{"compound": "VWNb2S8", "space_group": "#25", "system": "neutral vanadium antisite on the niobium site (site 1 of 2), calculated in a cell of 24 atoms", "method": "DFT-LDA", "DOS near EF (about ±0.4 eV) [states/eV per atom]": 0.641, "total spin magnetic moment of the cell [μB]": 0.032, "largest single-site spin moment (m_max) [μB]": 0.022}